gaseous Hf(NH2)(NMe2) (name: amido(dimethylamido)hafnium) was studied in B2GP-PLYP-D3(BJ)//ωB97X-D3(BJ) (remark: not checked against measurements; more diffuse functions might bind the anion more), where its AEA equals 0.02 eV and its VDE (anion) equals 0.12 eV. gaseous CH2FCHF2 (name: 1,1,2-trifluoroethane) was studied in CCSD(T)//ωB97X-D3(BJ) (remark: not checked against measurements; the ion is at best metastable), where its adiabatic electron affinity (optimised anion fragmented but still loosely held together) equals -0.44 eV and its vertical detachment energy of the anion (weakly bound fragments) equals 4.15 eV.